Calculated properties

## Mg<sub>2</sub>SSe (P-4m2), (001) biaxial strain, ε = +1.2%
PBE results
theoretical lowest direct band-gap energy E<sub>dir</sub>: 2.750 eV